First-principles data

crystal & symmetry & system & method & remark & classical capture barrier from the configuration-coordinate curves (electron capture at charge -3) [eV] & Marcus capture barrier (electron capture at charge -3) [eV] \\
\hline
monoclinic HfO2 & P21/c & Re on Hf's site, net spin 0 μB at charge -3 and 1 μB at charge -4, in a metastable form at charge -3 & HSE06 & one charge is never the lowest (negative U); a lower electronic state was found; such barriers missed their lab check, and real ones can be far lower & 0.04 & 0.04 \\